Formula & Space group & System & Theory & Remark & Total magnetic moment per atom [μB/atom] \\
\hline
orthorhombic IrIn$_{2}$BiO$_{8}$ & No. 65 & (010) surface plane, 3.5 Å film & PBEsol & not the ground state & 0.2 \\
MnCoO4 & Imma & - & r²SCAN & - & 0.7 \\
CoPd2 & C2/m & - & PBEsol & - & 0.9 \\
monoclinic WIr$_{3}$Co$_{2}$ & No. 12 & (110) surface plane, 5.1 Å film & HSE06 & - & 0.8 \\